Computed values

| Compound | Space group | System | Functional | Remark | Result |
|---|---|---|---|---|---|
| rhombohedral CoNiSi₄ | R-3m | +0.75% uniaxial strain along [11-20] | r²SCAN | doubtful: it includes the strain energy of another functional's geometry | energy relative to the unstrained cell 1.823 meV/atom |
| orthorhombic InAl₂P₃ | Pmm2 | +3% uniaxial strain along [010] | GFN1-xTB (tight binding) | - | energy relative to the unstrained cell 5.235 meV/atom; uniaxial stress, positive in tension 2.440 GPa |
| 24R-SiC | R3m | +3% shear strain between [1-100] and [0001] | Tersoff (force field) | - | energy relative to the unstrained cell 5.417 meV/atom; shear stress 5.726 GPa |
| Ti2CN | P4/mmm | -1% uniaxial strain along [100] | GFN1-xTB (tight binding) | - | energy relative to the unstrained cell 0.843 meV/atom; uniaxial stress, positive in tension -3.274 GPa |
| tetragonal Pb₅SSe₄ | I4/mmm | -0.75% biaxial strain in the (110) plane | MACE-MPA-0 (machine-learned potential) | - | energy relative to the unstrained cell 1.191 meV/atom; mean in-plane stress, positive in tension -0.876 GPa |
| GeSi2N4 | P21/m | -0.5% biaxial strain in the (100) plane | PET-OMat-S (machine-learned potential) | - | energy relative to the unstrained cell 0.788 meV/atom; mean in-plane stress, positive in tension -2.202 GPa |
| monoclinic InGaAlN₃ | Cm | +2% uniaxial strain along [100] | SevenNet-0 (machine-learned potential) | - | energy relative to the unstrained cell 3.244 meV/atom; uniaxial stress, positive in tension 4.097 GPa |
| orthorhombic Ni₄ZnO₅ | Immm | -1.5% biaxial strain in the (001) plane | rigid-ion Morse (force field) | - | energy relative to the unstrained cell 5.158 meV/atom; mean in-plane stress, positive in tension -6.143 GPa |
| tetragonal BaTiO3 | P4mm | -2% uniaxial strain along [100] | PBEsol | - | energy relative to the unstrained cell 3.827 meV/atom; uniaxial stress, positive in tension -4.839 GPa |
| Cu2MnSn | Ama2 | +1.5% uniaxial strain along [100], other dimensions held | PET-OMat-S (machine-learned potential) | not the ground state | energy relative to the unstrained cell 1.563 meV/atom; uniaxial stress, positive in tension 2.216 GPa |
| monoclinic WRu₃O₈ | P2/m | +3% biaxial strain in the (001) plane | PBEsol | - | energy relative to the unstrained cell 14.18 meV/atom; mean in-plane stress, positive in tension 7.479 GPa |
| trigonal ScGe₂SbTe₅ | P3m1 | +1% biaxial strain in the (0001) plane | LDA | - | energy relative to the unstrained cell 1.569 meV/atom; mean in-plane stress, positive in tension 0.881 GPa |
| orthorhombic MgHgF₄ | Cmmm | +1.6% biaxial strain in the (100) plane, other dimensions held | CHGNet 0.3.0 (machine-learned potential) | - | energy relative to the unstrained cell 3.804 meV/atom; mean in-plane stress, positive in tension 2.417 GPa |
| Zn2SSe | P3m1 | +1.5% biaxial strain in the (0001) plane | LDA | - | energy relative to the unstrained cell 3.896 meV/atom; mean in-plane stress, positive in tension 2.211 GPa |
| FeCoNi2 | Pmm2 | +2.4% biaxial strain in the (100) plane | MACE-MPA-0 (machine-learned potential) | - | energy relative to the unstrained cell 8.551 meV/atom; mean in-plane stress, positive in tension 4.789 GPa |
| rhombohedral LaYAl₂O₆ | R32 | -0.75% biaxial strain in the (10-10) plane | MACE-MPA-0 (machine-learned potential) | doubtful: the cells may differ in a second way, such as a distortion that only some of them made, so their differences needn't come from the stated change | energy relative to the unstrained cell 0.070 meV/atom; mean in-plane stress, positive in tension -3.851 GPa |
| monoclinic Mg₃CdZn₂O₆ | Cm | -1.5% uniaxial strain along [010] | PBEsol | - | energy relative to the unstrained cell 1.006 meV/atom; uniaxial stress, positive in tension -1.647 GPa |
| monoclinic Si | C2/m | -0.8% biaxial strain in the (001) plane | PBEsol | - | energy relative to the unstrained cell 1.329 meV/atom; mean in-plane stress, positive in tension -1.270 GPa |
| 3R-WS₂ | R3m | +2% biaxial strain in the (10-10) plane | PBE+D3(BJ) | - | energy relative to the unstrained cell 6.446 meV/atom; mean in-plane stress, positive in tension 2.819 GPa |
| tetragonal InGaPAs | P-4m2 | -0.75% biaxial strain in the (001) plane | GFN1-xTB (tight binding) | - | energy relative to the unstrained cell 0.705 meV/atom; mean in-plane stress, positive in tension -0.619 GPa |
| tetragonal PrAlSn | I4₁md | -1.5% biaxial strain in the (001) plane | SevenNet-0 (machine-learned potential) | - | energy relative to the unstrained cell 2.391 meV/atom; mean in-plane stress, positive in tension -1.002 GPa |
| orthorhombic AlGaAsP | Pmm2 | +2.4% biaxial strain in the (010) plane | PET-OMAD-S (machine-learned potential) | - | energy relative to the unstrained cell 11.16 meV/atom; mean in-plane stress, positive in tension 3.424 GPa |
| orthorhombic GeSi₃O₈ | Immm | -0.75% biaxial strain in the (001) plane | PBE | - | energy relative to the unstrained cell 2.281 meV/atom; mean in-plane stress, positive in tension -5.774 GPa |
| orthorhombic Pt₂GeSi | Pmn2₁ | +1% biaxial strain in the (010) plane | SevenNet-l3i5 (machine-learned potential) | - | energy relative to the unstrained cell 1.189 meV/atom; mean in-plane stress, positive in tension 1.198 GPa |